CsICl4 (space group C2/c) by r²SCAN+rVV10 => average Bader volume of Cs 37.1 Å³, average Bader volume of I 28.8 Å³, average Bader volume of Cl 32.3 Å³
Hf2Pd (space group Fd-3m) by r2SCAN => average Bader volume of Hf 17.4 Å³, average Bader volume of Pd 25.0 Å³
Mg3Cu2Zn (space group P4/mmm) by r2SCAN => ρλ along the worst axis 9.97 ×10⁻¹⁶ Ω m²
YRuGa2 (space group P21/m) by r2SCAN => average interband contribution to Im(ε) in the 800–2500 nm range 33
Rb2PdO2 (space group Immm) by r2SCAN => theoretical energy gap 1.53 eV
Ba2SrBi2 (space group Cmc2_1) by r²SCAN+rVV10 => shear modulus G 9.9 GPa, Young's modulus of elasticity 25.5 GPa, Poisson ratio 0.29, mass density 5.73 g/cc, K 15.1 GPa, universal anisotropy index (5G_V/G_R + K_V/K_R − 6) 4.7
PbCrO3 (space group Pm-3m) by r²SCAN+U => unscreened plasma frequency 2.65 eV, Fermi-surface rms average of v_F 2.39 ×10⁵ m/s, product of electrical resistivity ρ and carrier mean free path λ 19.4 ×10⁻¹⁶ Ω m², degree of spin polarization of the current 100 %
MgMnF4 (space group P2_1/c) by r²SCAN+U => antiferromagnetic transition temperature 21 K, magnetic transition temperature from mean-field theory (MFT) 36 K, asymptotic Curie temperature -35 K, spin-wave bandwidth 3.8 meV, maximum magnon velocity 1.6 km/s, min. magnon speed 0.54 km/s